Computed values

orthorhombic SrNi2C2 (space group #55) | r2SCAN | volume 15.3 Å³ per atom
SrLaAlTcO6 (space group P2/m) | r2SCAN | calculated band gap 1.74 eV
orthorhombic ZrW4B5 (space group #63) | r2SCAN | formation energy -0.47 eV per atom
orthorhombic Mo5P3 (space group #59) | r2SCAN+rVV10 | density 8.11 g/cm³ | energy above competing phases 71 meV/atom | cohesive energy 5.56 eV/atom | states at Fermi level 0.48 per eV per atom
orthorhombic Sr3Ca5Mn8O24 (space group #26) | r2SCAN+U | formation energy -2.52 eV per atom
trigonal MnFe2O4 (space group #156) | r2SCAN+U+rVV10 | shear modulus 42 GPa | Young's modulus 114 GPa
SrCaThPo4 (space group P2/m) | r2SCAN | magnetic moment 0.00 μB per atom
monoclinic Fe5N (space group #10) | PET-OMat, harmonic, on a structure that the potential relaxed and DFT didn't | lowest optical phonon at Γ (negative if imaginary) by a learned potential -89 cm⁻¹ | highest phonon at Γ without the LO shift by a learned potential 665 cm⁻¹ | lowest phonon among the waves that double the cell (negative if imaginary) by a learned potential -88 cm⁻¹ | most imaginary phonon (negative, or 0 if there is none) by a learned potential -89 cm⁻¹ | top of the phonon spectrum by a learned potential 666 cm⁻¹
tetragonal NbCrCo2 (space group #123) | r2SCAN | density 8.14 g/cm³ | energy above competing phases 96 meV/atom | cohesive energy 4.81 eV/atom | states at Fermi level 0.62 per eV per atom
rhombohedral Ti4Mo2Fe7 (space group #166), (10-14) facet | r2SCAN | surface energy 2.61 J/m²
BiSbS (space group P3m1) | r2SCAN+rVV10 | volume 28.7 Å³ per atom
trigonal Al2TiS4 (space group #157) | r2SCAN+rVV10 | formation energy -1.30 eV per atom